DFT results

clean W(110), ordered monolayer of the carboxylic acid C19H38O2 (R-COOH → RCOO* + ½ H2, R = octadecyl), Γ = 4.72 molecules nm⁻², 1/cell by r²SCAN+rVV10 on rev-vdW-DF2 geometries (remark: this kind of calculation missed its lab check; such changes were mostly too negative) -> work function difference (coated minus uncoated) -2.38 eV
clean (-111) surface of monoclinic HfO2, ordered monolayer of the carboxylic acid C11H5F17O2 (R-COOH → RCOO* + H*, R = 1H,1H,2H,2H-perfluorodecyl, H* on a surface anion), Γ = 3.44 molecules nm⁻², 3/cell by r²SCAN+rVV10 on rev-vdW-DF2 geometries (remark: this kind of calculation missed its lab check; such changes were mostly too negative) -> vacuum level shift ΔE_vac on coating, excluding band bending -0.47 eV
clean Ru(0001), ordered monolayer of the phosphonic acid C12H11O3P (R-PO(OH)2 → RPO3H* + ½ H2, R = biphenyl-4-yl), Γ = 4.54 molecules nm⁻², 2/cell by rev-vdW-DF2 (remark: this kind of calculation missed its lab check; such changes were mostly too negative) -> work function difference (coated minus uncoated) -2.80 eV
Al2O3(0001) (α phase, clean surface), ordered monolayer of the alcohol C8H18O (R-OH → RO* + H*, R = octyl, H* on a surface anion), Γ = 3.41 molecules nm⁻², 2/cell by rev-vdW-DF2 (remark: this kind of calculation missed its lab check; such changes were mostly too negative; protons moved, so the layer isn't quite the equation's product; a surface atom has sunk, which raises the work function, and another form may be as low) -> vacuum level shift ΔE_vac on coating, excluding band bending -0.41 eV
clean Cu(100), ordered monolayer of the sulfonic acid C12H26O3S (R-SO3H → RSO3* + ½ H2, R = dodecyl), Γ = 5.26 molecules nm⁻², 2/cell by optB88-vdW on rev-vdW-DF2 geometries (remark: this kind of calculation missed its lab check; such changes were mostly too negative; noisy by about 0.05 eV) -> work function difference (coated minus uncoated) -1.39 eV
clean Co(0001), ordered monolayer of the thiol C8H18S (R-SH → RS* + ½ H2, R = octyl), Γ = 3.81 molecules nm⁻², 1/cell by BEEF-vdW on rev-vdW-DF2 geometries (remark: this kind of calculation missed its lab check; such changes were mostly too negative) -> work function difference (coated minus uncoated) -1.74 eV
clean Mo(110), ordered monolayer of the thiol C12H23F3S (R-SH → RS* + ½ H2, R = 12,12,12-trifluorododecyl), Γ = 4.77 molecules nm⁻², 1/cell by optB88-vdW on rev-vdW-DF2 geometries (remark: this kind of calculation missed its lab check; such changes were mostly too negative; noisy by about 0.05 eV) -> work function difference (coated minus uncoated) -0.75 eV
(0001) plane of low quartz (α-SiO2) with a silanol number of 9.7 OH/nm² (all geminal), ordered monolayer of the silanetriol C10H7F17O3Si (O-H* + R-Si(OH)3 → O-Si(OH)2R* + H2O, R = 1H,1H,2H,2H-perfluorodecyl), Γ = 3.25 molecules nm⁻², 2/cell by r²SCAN+rVV10 on rev-vdW-DF2 geometries (remark: this kind of calculation missed its lab check; such changes were mostly too negative; the silanes aren't cross-linked) -> vacuum level shift ΔE_vac on coating, excluding band bending 1.41 eV
unfunctionalized Cu2O(111), ordered monolayer of the carboxylic acid C11H5F17O2 (R-COOH → RCOO* + H*, R = 1H,1H,2H,2H-perfluorodecyl, H* on a surface anion), Γ = 2.15 molecules nm⁻², 2/cell by optB88-vdW on rev-vdW-DF2 geometries (remark: this kind of calculation missed its lab check; such changes were mostly too negative; a non-stoichiometric surface may be more stable; protons moved, so the layer isn't quite the equation's product; includes a rearrangement of the surface) -> vacuum level shift ΔE_vac on coating, excluding band bending 0.04 eV
clean anatase TiO2(101) surface, ordered monolayer of the carboxylic acid C13H26O2 (R-COOH → RCOO* + H*, R = dodecyl, H* on a surface anion), Γ = 3.45 molecules nm⁻², 2/cell by BEEF-vdW on rev-vdW-DF2 geometries (remark: this kind of calculation missed its lab check; such changes were mostly too negative) -> vacuum level shift ΔE_vac on coating, excluding band bending -1.07 eV
clean (001) surface of monoclinic WO3, ordered monolayer of the carboxylic acid C12H24O3 (R-COOH → RCOO* + H*, R = 11-hydroxyundecyl, H* on a surface anion), Γ = 1.84 molecules nm⁻², 1/cell by rev-vdW-DF2 (remark: this kind of calculation missed its lab check; such changes were mostly too negative; protons moved, so the layer isn't quite the equation's product) -> vacuum level shift ΔE_vac on coating, excluding band bending -1.26 eV